Relaxed structures from a DFT study of these cases:
- the reaction La* + 3 F* → La vacancy + LaF3(g) at a top La atom (originally bonded to 9 F) on LaF3(0001)
- the reaction La* + 3 F* + 2 PEt3(g) → La vacancy + LaF3(PEt3)2(g) at a top La atom (originally bonded to 9 F) on LaF3(0001)
- the etch reaction LaF3(s) + 2 PEt3(g) → LaF3(PEt3)2(g) of bulk LaF3 (P-3c1)
- a top La atom (originally bonded to 9 F) carrying 1 PEt3 on LaF3(0001)

They can include metastable forms and reference structures, such as a clean host or a free molecule. Learned potentials proposed many of the starting structures, and made any amorphous part.

A molecule (C12F3H30LaP2), relaxed in r2SCAN+rVV10:
48
C12F3H30LaP2
La 2.431 0.687 0.106
F 2.96 -0.552 -1.574
F 2.547 2.816 -0.322
F 3.251 0.122 2.016
P 0.595 -1.925 0.567
C 1.883 -3.23 0.371
C 2.883 -3.274 1.524
C -0.233 -2.378 2.154
C 0.278 -1.564 3.341
C -0.653 -2.455 -0.678
C -0.162 -2.282 -2.112
H 1.384 -4.198 0.251
H 2.4 -3.004 -0.566
H 2.405 -3.589 2.453
H 3.679 -3.988 1.307
H 3.339 -2.299 1.704
H -1.305 -2.209 2.014
H -0.107 -3.452 2.325
H 1.359 -1.645 3.454
H 0.054 -0.503 3.207
H -0.191 -1.891 4.271
H -0.933 -3.496 -0.482
H -1.548 -1.849 -0.504
H 0.696 -2.921 -2.321
H 0.155 -1.255 -2.301
H -0.949 -2.534 -2.826
P -0.392 2.002 -0.518
C -0.642 3.476 0.556
C -1.759 4.438 0.169
C -0.11 2.74 -2.178
C 0.223 1.691 -3.236
C -2.07 1.262 -0.671
C -2.601 0.761 0.669
H -0.791 3.106 1.574
H 0.331 3.978 0.556
H -2.736 3.953 0.18
H -1.802 5.273 0.87
H -1.604 4.856 -0.826
H -0.982 3.327 -2.479
H 0.732 3.426 -2.049
H 0.422 2.165 -4.199
H -0.6 0.988 -3.382
H 1.111 1.112 -2.968
H -2.76 1.984 -1.12
H -1.979 0.432 -1.377
H -2.798 1.589 1.353
H -3.533 0.208 0.544
H -1.878 0.101 1.155

A molecule (C12F3H30LaP2), relaxed in r2SCAN+rVV10:
48
C12F3H30LaP2
La 0.753 1.645 -1.808
F -0.77 3.005 -1.1
F 0.321 1.061 -3.847
F 2.77 2.263 -1.432
P -0.04 -1.478 -1.817
C 0.304 -2.09 -3.519
C -0.37 -3.385 -3.955
C 0.416 -2.906 -0.749
C 0.384 -2.559 0.736
C -1.879 -1.49 -1.702
C -2.519 -0.31 -2.431
H 0.056 -1.259 -4.184
H 1.394 -2.187 -3.574
H -1.457 -3.287 -3.976
H -0.052 -3.653 -4.964
H -0.121 -4.221 -3.3
H -0.248 -3.749 -0.964
H 1.424 -3.212 -1.043
H 0.658 -3.421 1.347
H -0.61 -2.235 1.051
H 1.079 -1.748 0.959
H -2.258 -2.443 -2.084
H -2.129 -1.459 -0.638
H -2.195 -0.252 -3.47
H -3.607 -0.391 -2.418
H -2.264 0.642 -1.958
P 0.468 1.579 1.402
C 1.146 0.591 2.801
C 2.636 0.307 2.64
C 1.302 3.215 1.587
C 1.315 3.84 2.978
C -1.248 1.937 1.958
C -2.193 0.766 1.709
H 0.581 -0.344 2.834
H 0.947 1.11 3.744
H 3.001 -0.339 3.44
H 2.846 -0.183 1.687
H 3.221 1.228 2.663
H 2.318 3.097 1.199
H 0.785 3.866 0.876
H 0.307 3.979 3.369
H 1.793 4.821 2.947
H 1.871 3.23 3.691
H -1.248 2.216 3.016
H -1.569 2.804 1.376
H -2.246 0.539 0.642
H -1.869 -0.138 2.231
H -3.203 0.998 2.05
